Computed values

With DFT (r2SCAN), we obtain for lanthanum iridium germanide (La<sub>4</sub>Ir<sub>7</sub>Ge<sub>6</sub>) in Im-3m, no. 229 a ħω_p (intraband, unscreened) of 2.50 eV, a lowest plasmon energy ħω_pl of 15.15 eV, a solar absorptance α<sub>s</sub> (opaque) of 51 %, a VLT (10 nm film) of 17 % and an average imaginary part of the interband relative permittivity (800–2500 nm) of 17.

With DFT (r2SCAN), we obtain for intermetallic ThMgZn in P-62m, no. 189 a ħω_p (intraband, unscreened) of 1.93 eV, a minimum principal-axis bare plasma energy ħω_p,min of 1.77 eV, a lowest plasmon energy ħω_pl of 12.79 eV, a plasmonic figure of merit −ε′/ε″ at 633 nm of 0.76, a solar absorptance α<sub>s</sub> (opaque) of 31 % and a VLT (10 nm film) of 20 %.

Calculations on intermetallic CaY<sub>3</sub>Zn<sub>2</sub> in P4/mmm, no. 123 with DFT (r2SCAN) yield a ħω_p (intraband, unscreened) of 2.65 eV, a minimum principal-axis bare plasma energy ħω_p,min of 1.81 eV, a lowest plasmon energy ħω_pl of 11.71 eV, a plasmonic figure of merit −ε′/ε″ at 633 nm of 0.29, a solar absorptance α<sub>s</sub> (opaque) of 43 % and a VLT (10 nm film) of 34 %.

With DFT (r2SCAN), we obtain for intermetallic La<sub>2</sub>IrZn in Amm2, no. 38 a ħω_p (intraband, unscreened) of 3.57 eV, a minimum principal-axis bare plasma energy ħω_p,min of 3.12 eV, a lowest plasmon energy ħω_pl of 12.22 eV, a solar absorptance α<sub>s</sub> (opaque) of 42 %, a VLT (10 nm film) of 27 % and a width of the photon-energy range with hyperbolic dispersion of 0.00 eV.

Calculations on intermetallic Ba<sub>4</sub>Rh<sub>2</sub>Ag<sub>5</sub> in P2/m, no. 10 with DFT (r2SCAN) yield a ħω_p (intraband, unscreened) of 2.94 eV, a minimum principal-axis bare plasma energy ħω_p,min of 2.37 eV, a lowest plasmon energy ħω_pl of 7.94 eV, a solar absorptance α<sub>s</sub> (opaque) of 50 %, a VLT (10 nm film) of 34 % and a width of the photon-energy range with hyperbolic dispersion of 0.00 eV.

Calculations on palladium boride (Pd<sub>5</sub>B<sub>2</sub>) in C2/c, no. 15 with DFT (r2SCAN) yield a ħω_p (intraband, unscreened) of 4.26 eV, a minimum principal-axis bare plasma energy ħω_p,min of 3.90 eV, a plasmonic figure of merit −ε′/ε″ at 633 nm of 0.28, a solar absorptance α<sub>s</sub> (opaque) of 38 %, a VLT (10 nm film) of 25 % and a width of the photon-energy range with hyperbolic dispersion of 0.00 eV.

Calculations on calcium copper zinc silicide (Ca<sub>2</sub>Cu<sub>4</sub>ZnSi<sub>3</sub>) in P-4m2, no. 115 with DFT (r2SCAN) yield a ħω_p (intraband, unscreened) of 5.63 eV, a minimum principal-axis bare plasma energy ħω_p,min of 5.46 eV, a lowest plasmon energy ħω_pl of 14.66 eV, a plasmonic figure of merit −ε′/ε″ at 633 nm of 0.73, a solar absorptance α<sub>s</sub> (opaque) of 34 % and a VLT (10 nm film) of 42 %.

With DFT (r2SCAN), we obtain for intermetallic Nb<sub>3</sub>Fe<sub>2</sub> in P4/mmm, no. 123 a ħω_p (intraband, unscreened) of 4.70 eV, a minimum principal-axis bare plasma energy ħω_p,min of 3.46 eV, a lowest plasmon energy ħω_pl of 20.27 eV, a plasmonic figure of merit −ε′/ε″ at 633 nm of 0.07, a solar absorptance α<sub>s</sub> (opaque) of 36 % and a VLT (10 nm film) of 19 %.

Calculations on platinum indium arsenide (Pt<sub>5</sub>InAs) in P4/mmm, no. 123 with DFT (r2SCAN) yield a ħω_p (intraband, unscreened) of 3.06 eV, a minimum principal-axis bare plasma energy ħω_p,min of 2.84 eV, a lowest plasmon energy ħω_pl of 18.46 eV, a plasmonic figure of merit −ε′/ε″ at 633 nm of 0.06, a solar absorptance α<sub>s</sub> (opaque) of 38 % and a VLT (10 nm film) of 14 %.

Calculations on intermetallic ZrTaZn<sub>6</sub> in P4/mmm, no. 123 with DFT (r2SCAN) yield a ħω_p (intraband, unscreened) of 4.41 eV, a minimum principal-axis bare plasma energy ħω_p,min of 4.22 eV, a lowest plasmon energy ħω_pl of 15.00 eV, a solar absorptance α<sub>s</sub> (opaque) of 48 %, a VLT (10 nm film) of 36 % and a width of the photon-energy range with hyperbolic dispersion of 0.00 eV.

With DFT (r2SCAN), we obtain for intermetallic Ca<sub>2</sub>MgPt<sub>2</sub>In<sub>3</sub> in Cm, no. 8 a ħω_p (intraband, unscreened) of 4.26 eV, a minimum principal-axis bare plasma energy ħω_p,min of 3.34 eV, a lowest plasmon energy ħω_pl of 11.45 eV, a plasmonic figure of merit −ε′/ε″ at 633 nm of 0.28, a solar absorptance α<sub>s</sub> (opaque) of 39 % and a VLT (10 nm film) of 32 %.

Calculations on yttrium nickel silicide (Y<sub>2</sub>Ni<sub>12</sub>Si<sub>7</sub>) in P-6, no. 174 with DFT (r2SCAN) yield a ħω_p (intraband, unscreened) of 2.25 eV, a minimum principal-axis bare plasma energy ħω_p,min of 1.69 eV, a lowest plasmon energy ħω_pl of 18.35 eV, a plasmonic figure of merit −ε′/ε″ at 633 nm of 0.17, a solar absorptance α<sub>s</sub> (opaque) of 42 % and a VLT (10 nm film) of 31 %.